Simulation summary

| crystal | space group | case | theory | remark | result |
|---|---|---|---|---|---|
| V3Cr | P4/mmm, No. 123 | substitutional iron on the chromium site (Fe_Cr), 1 out of 8 | r2SCAN | - | mean density of states in a window of roughly ±0.4 eV centred on E_F 1.267 states/eV per atom |
| Y8GaGe3Te4 | R-3m, No. 166 | substitutional tin on the germanium site (SnGe), 1 out of 6 | r2SCAN | - | mean density of states in a window of roughly ±0.4 eV centred on E_F 0.396 states/eV per atom |
| Ti2AgAl3 | P3m1, No. 156 | substitutional hafnium on the titanium site (HfTi) (site 2 of 2), 1 out of 8 | r2SCAN | - | mean density of states in a window of roughly ±0.4 eV centred on E_F 0.628 states/eV per atom |
| Pd4SnPb | Pmn2_1, No. 31 | - | r2SCAN | - | mean density of states in a window of roughly ±0.4 eV centred on E_F 0.379 states/eV per atom |
| Ti4P5 | I4/m, No. 87 | - | HSE06 | - | mean density of states in a window of roughly ±0.4 eV centred on E_F 0.277 states/eV per atom |
| Al8Ge | I4/mmm | Ga substituting for Al (next to 11 Al and 1 Ge), 1 in 24 | HSE06 | - | mean density of states in a window of roughly ±0.4 eV centred on E_F 0.336 states/eV per atom |
| Ti4NbN4 | I4/m, No. 87 | neutral titanium-on-niobium antisite (TiNb), 36-atom supercell | PBEsol | - | mean density of states in a window of roughly ±0.4 eV centred on E_F 0.458 states/eV per atom |
| Pd2In3 | P-3m1, No. 164 | substitutional beryllium on the palladium site (BePd), 1 out of 18 | HSE06 | - | mean density of states in a window of roughly ±0.4 eV centred on E_F 0.215 states/eV per atom |
| BaAu3Ge | C2/m, No. 12 | substitutional zinc on the gold site (ZnAu) (4-fold site), 1 out of 18 | HSE06 | - | mean density of states in a window of roughly ±0.4 eV centred on E_F 0.345 states/eV per atom |
| Rb5Hg19 | I4/m | neutral Rb vacancy (16-fold site), 24-atom cell | PBEsol | - | mean density of states in a window of roughly ±0.4 eV centred on E_F 0.345 states/eV per atom |
| TiMnTe4 | P-3m1, No. 164 | - | LDA | - | mean density of states in a window of roughly ±0.4 eV centred on E_F 0.709 states/eV per atom; spin polarization around the Fermi energy -10.66 %; highest spin moment of any atom 2.969 Bohr magnetons |
| Co2AuTe4 | I4_1/amd, No. 141 | neutral oxygen in an interstitial position (O_i), 28-atom supercell | EV93 | - | mean density of states in a window of roughly ±0.4 eV centred on E_F 0.408 states/eV per atom |
| WAl3 | Pmm2, No. 25 | neutral tungsten-on-aluminum antisite (WAl) (site 2 of 3), 32-atom supercell | r²SCAN+SOC | - | mean density of states in a window of roughly ±0.4 eV centred on E_F 0.351 states/eV per atom |
| Ba2CuGa7 | Cmm2, No. 35 | substitutional germanium on the gallium site (GeGa) (site 1 of 5), 1 out of 21 | r2SCAN | doubtful | mean density of states in a window of roughly ±0.4 eV centred on E_F 0.317 states/eV per atom |
| CaRhSi | P4/nmm, No. 129 | substitutional arsenic on the silicon site (AsSi), 1 out of 8 | r2SCAN | - | mean density of states in a window of roughly ±0.4 eV centred on E_F 0.485 states/eV per atom |
| ZrCo4Au | F-43m, No. 216 | substitutional platinum on the cobalt site (PtCo), 1 out of 16 | HSE06 | - | mean density of states in a window of roughly ±0.4 eV centred on E_F 0.318 states/eV per atom; spin polarization around the Fermi energy -6.94 %; total magnetization of the cell 27.75 Bohr magnetons; highest spin moment of any atom 2.192 Bohr magnetons |
| Ti2PSb | P6_3/mmc, No. 194 | substitutional cadmium on the antimony site (CdSb), Cd doping level: 12.5% | r2SCAN | - | mean density of states in a window of roughly ±0.4 eV centred on E_F 0.538 states/eV per atom |
| Al3B5P5As3 | P3m1, No. 156 | - | PBEsol | - | mean density of states in a window of roughly ±0.4 eV centred on E_F 0.123 states/eV per atom |
| ScAu2Zn | Fm-3m, No. 225 | substitutional yttrium on the scandium site (YSc), 1 out of 8 | SG4 | - | mean density of states in a window of roughly ±0.4 eV centred on E_F 0.460 states/eV per atom |
| CrPt6In | P4/mmm | neutral Cr-on-Pt antisite (next to 4 Cr and 8 Pt), 32-atom cell | HSE06 | - | mean density of states in a window of roughly ±0.4 eV centred on E_F 0.476 states/eV per atom; spin polarization around the Fermi energy 36.77 %; total magnetization of the cell 14.49 Bohr magnetons; highest spin moment of any atom 3.187 Bohr magnetons |
| In4NPAs2 | P-42m, No. 111 | neutral missing indium atom (VIn), 32-atom supercell | HSE06 | - | mean density of states in a window of roughly ±0.4 eV centred on E_F 0.274 states/eV per atom |
| WMo2O8 | - | ultrathin sheet | r2SCAN | - | mean density of states in a window of roughly ±0.4 eV centred on E_F 0.270 states/eV per atom |
| Mn2AgSnSe4 | I-42m | In substituting for Sn, 1 in 4 | PBEsol | - | mean density of states in a window of roughly ±0.4 eV centred on E_F 0.247 states/eV per atom; total magnetization of the cell 0.000 Bohr magnetons; highest spin moment of any atom 3.918 Bohr magnetons |
| ScAuSn | P-62m, No. 189 | - | r²SCAN+D3(BJ)+SOC | - | mean density of states in a window of roughly ±0.4 eV centred on E_F 0.473 states/eV per atom |